Computed values

Within PBEsol+SOC, D019 WCo3 (ε_biax = -2% in the (0001) plane) is found to have a net moment of 0.2 μB/atom.